HSE06 on r²SCAN geometries run on amorphous In-Ga-Zn-O (In:Ga:Zn = 5:1:3), In atom (bonded to 5 O; 2.51 Å from the defect) at two interstitial H from a split H2 (charge 0; as one H on metal and a hydroxyl; the metals nearest to either H are Zn at 1.7 Å, Zn at 2.0 Å, In at 2.5 Å, In at 2.6 Å and In at 2.6 Å) (remark: such values missed their lab check, which had only other elements; a learned potential made the glass; the sign means little, as η is near 1) finished: ¹¹⁵In quadrupolar coupling constant C_Q = 233 MHz
HSE06 hybrid DFT run on bromellite (BeO), As incorporated on the O sublattice, neutral, 1 unpaired electron (remark: its small supercell probably lowers the symmetry; from a small supercell, whose images affect the defect strongly) finished: separation between arsenic and its 4th closest neighboring beryllium atom = 2.05 Å, bond-stretching force constant k between As and its 4th closest Be atom = 7.8 eV/Å²
r²SCAN+rVV10 run on Si₀.₅Ge₀.₅(001)-(2×1) at the Si in-plane lattice parameter (ε = −2.0%), otherwise clean, reaction CH2* → CH* + H* (decomposition of an adsorbed fragment; the group's H moves to a surface Ge atom that is bonded to its site) bridging neighbouring atoms of two dimers in one row (Si and Si), 2.36 nm² cell (remark: one random arrangement of the alloy; other bonds change too) finished: d(H–Ge) at the TS (bond formed) = 1.71 Å, R(C-H) in the transition-state geometry, bond broken = 1.68 Å, minimum possible magnitude of the imaginary frequency at the saddle point = 1185 cm⁻¹
PBE0-D3(BJ)//ωB97X-D3(BJ) (ωB97X-V for some structures) run on gas-phase ligand exchange Ru(Me-amd)2(CO)2 + AlCl3 → Ru(Me-amd)Cl(CO)2 + Al(Me-amd)Cl2, Me-amd: N,N'-dimethylacetamidinate (remark: not checked against measurements) finished: enthalpy change from reactants to products at 298 K = -45.2 kJ mol⁻¹
LAK on r²SCAN geometries run on amorphous GaZnO_x (Ga/Zn = 1/1), O atom (bonded to 1 Ga and 3 Zn at 1.84 to 2.17 Å), defect-free, quenched sample 5 (remark: such values missed their lab check; a learned potential made the glass) finished: ¹⁷O QCC (C_Q) = 3.12 MHz
optB88-vdW//rev-vdW-DF2 run on decomposition of adsorbed Al(acac)(CH₃CH(CH₂)CH₃)2 to adsorbed Al(CH₃CH(CH₂)CH₃)2 and adsorbed acetylacetonate on the Al/Ru-terminated (110) surface of RuAl, acac: acetylacetonate (remark: the same calculation in rev-vdW-DF2 missed its lab check; the barrier may be too low, as DFT didn't follow the whole path; DFT didn't follow the whole path) finished: activation energy (E_a) relative to the adsorbed reactant state = 0.97 eV, transition-state energy referenced to the vapour-phase reactant = -1.44 eV
r2SCAN meta-GGA run on Mn-doped Si₃Ge (P-4m2, 6.25% of Ge sites substituted, 7.5×10²⁰ cm⁻³), ordered alloy, periodic array of neutral dopants, at the undoped r2SCAN lattice, no spin-orbit coupling (remark: not checked against measurements; the valence band edge is ill-defined) finished: doping-induced valence-band-edge shift ΔE_v for the lowest split component (majority spin) = -0.422 eV, spectral weight of the lowest level of the split valence band edge (majority spin) = 48 %, doping-induced shift of the second-lowest level of the split valence band edge (majority spin) = 0.632 eV, spectral weight of the 2nd-lowest sublevel of the split VB edge for majority spin = 49 %
HSE06 on r²SCAN geometries run on amorphous In-Ga oxide (In:Ga = 1:5), Ga atom (bonded to 4 O; 3.40 Å from the defect) at an O vacancy holding one H (charge -1; as H on metal; the missing O was bonded to 1 In and 2 Ga; nearest metals Ga at 1.4 Å, Ga at 1.6 Å, In at 2.4 Å, Ga at 2.8 Å and Ga at 3.4 Å) (remark: such values missed their lab check; a learned potential made the glass; metals trap two of the electrons, and in HSE06 such forms are almost never as stable as charge +1) finished: NQCC C_Q for Ga-71 = 10.9 MHz